First-principles data

Compound  System  Functional  Remark  Result
a-InGaZnO₄ at a low density of 4.75 g/cm³  O atom (neighbours Ga at 1.81 Å (which has 4 O), Zn at 1.86 Å (3 O), Ga at 1.99 Å (3 O); 2.67 Å from the defect) at an O vacancy holding two H (charge 0; as two H on metals; the missing O was bonded to 1 Ga and 2 Zn; nearest metals Ga at 1.8 Å, Zn at 2.0 Å, Zn at 2.8 Å, In at 2.9 Å and Ga at 3.7 Å)  HSE06 ΔSCF on r²SCAN geometries  not checked against measurements; a learned potential made the glass  O 1s BE shift vs. mean O BE of the defect-free film 0.63 eV
alpha-quartz silicon(IV) oxide  sodium interstitial, charge +1, atom: O with 2 Si at 1.63 to 1.64 Å and 1 Na at 2.17 Å, 2.2 Å from the defect  PBEsol ΔSCF on r²SCAN geometries  such values missed their lab check  O 1s XPS chemical shift relative to the defect-free host 1.28 eV